{"formula": "hexagonal close-packed Pb", "xc": "SCAN", "DOS near E_F (about ±0.2 eV) [states/eV per atom]": 0.559}